Computed values

orthorhombic Ca3BCNCl2 (#62) | r²SCAN | mean Bader charge (Ca) 1.52 e | mean Bader charge (B) 1.87 e | mean Bader charge (C) -2.56 e | mean Bader charge (N) -2.17 e | mean Bader charge (Cl) -0.85 e
rhombohedral Li7PuO6 (#146) | r2SCAN+U | volume 10.0 Å³ per atom
orthorhombic SrPtZn2Sn (#44) | r²SCAN | absorption of a small sphere in water (400 to 700 nm) 24 μm²/μm³ | absorption of a small sphere in water (700 to 1350 nm) 4.6 μm²/μm³
trigonal La2Pd12P7 (#147) | r²SCAN | reflectance (450 nm) 41 % | reflectance (550 nm) 45 % | reflectance (633 nm) 53 % | reflectance (650 nm) 55 %
monoclinic VOF3 (#8) | r2SCAN+rVV10 | mean Bader basin volume (V) 6.5 Å³ | mean Bader basin volume (O) 14.0 Å³ | mean Bader basin volume (F) 13.4 Å³
triclinic MgMn4Ta4Nb4O24 (#1) | r2SCAN+U shifted to the HSE06 gap | refractive index at long wavelengths 2.26 | electronic permittivity 5.09 | refractive index at 589 nm 2.39 | birefringence at long wavelengths 0.160 | birefringence at 589 nm 0.244 | onset of direct absorption at 1 per μm 1.71 eV
trigonal KSrLaBr6 (#163) | r2SCAN+rVV10 | quadrupole coupling size (Sr) 9.39 MHz | highest NQR line (Sr) 1.56 MHz | field gradient Vzz (La) 1.88 ×10²¹ V/m² | field gradient's asymmetry (La) 0.00 | quadrupole coupling size (La) 9.37 MHz | highest NQR line (La) 2.01 MHz
tetragonal K2BaSnTe4 (#121) | r2SCAN+rVV10 | theoretical band gap 1.12 eV
rhombohedral Ba3La3YTe8 (#166) | r2SCAN+rVV10 | permittivity at 633 nm (ε1) 5.3 | permittivity at 633 nm (ε2) 0.72
triclinic LiClF (#2) | r2SCAN+rVV10 | electron mass (at 17° from c) 2.2 m_e | electron mass (at 2° from [1−10]) 19 m_e | electron mass (at 22° from [110]) 26 m_e
KY2OsO6 (P21/c) | r²SCAN | nearest neighbours (Os–O) 1.93 Å | nearest neighbours (Y–O) 2.21 Å | nearest neighbours (K–O) 2.39 Å
TiPdAgIn (F-43m) | r²SCAN | mean Bader basin volume (Ti) 11.1 Å³ | mean Bader basin volume (Pd) 20.7 Å³ | mean Bader basin volume (Ag) 19.0 Å³ | mean Bader basin volume (In) 17.6 Å³
monoclinic CsTlCuCl4 (#11) | r2SCAN+rVV10 shifted to the HSE06 gap | refractive index at 589 nm (at 17° from c) 2.02 | refractive index at 589 nm (at 27° from a) 2.06 | refractive index at 589 nm (along b) 2.48
CaIrSn (P-62m) | r²SCAN | energy of formation -0.60 eV per atom
orthorhombic TiV4Ga (#65) | r²SCAN | nearest neighbours (V–V) 2.54 Å | nearest neighbours (Ti–V) 2.71 Å | nearest neighbours (V–Ga) 2.72 Å
LaYPtGa (Amm2) | r²SCAN | colour CIELAB (L*) 76 | colour CIELAB (a*) 1 | colour CIELAB (b*) 13 | colour CIELAB (C*) 13
VRh4Zn2Ga (P4/mmm) | r²SCAN | interband ε2 (3 eV) 23 | interband ε2 (5 eV) 7.5
monoclinic C6H8ClN3O2 (#14) | r2SCAN+rVV10 | electrons per atom (filled shells, N 2p) 2.9 | band centre from the valence band top (filled shells, N 2p) -5.27 eV | electrons per atom (filled shells, Cl 3p) 5.2 | band centre from the valence band top (filled shells, Cl 3p) -2.48 eV
La2Pd3Zn4Al (P-4m2) | r²SCAN | volume 19.4 Å³ per atom
orthorhombic ScPd2Ga2 (#59) | r²SCAN | states at the Fermi level 0.51 per eV per atom
La10Sn3P3 (P-62m) | r²SCAN | resistivity times mean free path along worst axis 58.5 ×10⁻¹⁶ Ω m²
SnGe2Te2Se (Cmc21) | r2SCAN+rVV10 | hole density of states mass 1.5 m_e | effective density of valence states at 300 K 4.4e+19 per cm³ | distance to the next valence band 0.15 eV
triclinic C13H18ClNO2 (#2) | r2SCAN+rVV10 | mean Bader basin volume (C) 9.5 Å³ | mean Bader basin volume (H) 5.6 Å³ | mean Bader basin volume (O) 17.4 Å³ | mean Bader basin volume (N) 13.3 Å³ | mean Bader basin volume (Cl) 29.4 Å³
monoclinic Pd3Cu5Au3 (#8) | r²SCAN | elastic constant (C11) 222 GPa | elastic constant (C12) 155 GPa | elastic constant (C13) 119 GPa | elastic constant (C22) 193 GPa | elastic constant (C23) 148 GPa | elastic constant (C33) 232 GPa